First-principles data

Compound & Space group & Functional & Remark & Heat of formation [eV per atom] \\
\hline
TaCoIrAl$_{5}$ & No. 1 & hybrid DFT (HSE06) & doubtful: it includes the strain energy of another functional's geometry & -0.37 \\
Hf$_{9}$Cd$_{3}$CN$_{2}$ & No. 164 & hybrid DFT (HSE06) & doubtful: it includes the strain energy of another functional's geometry & -0.64 \\